Simulation summary

Compound, Method, Remark, log10 kf(200 °C) in s⁻¹, log10 kf(300 °C) in s⁻¹, log10 kf(400 °C) in s⁻¹, log10 of the reverse reaction rate per site in s⁻¹ at unit coverages and 300 °C
CH2C(C)CH2(ads) → CH2C(C)CH(ads) + H(ads) on the Mo(111) surface, harmonic transition-state theory on r2SCAN+rVV10//rev-vdW-DF2, the same calculation in rev-vdW-DF2 missed its lab check on barriers, 8.7, 9.5, 10.1, 3.5